Simulation summary

- Na2CoH5 (space group P4/mmm): HSE06 theoretical direct gap E_g^dir 2.80 eV, theoretical fundamental gap including spin–orbit effects 2.66 eV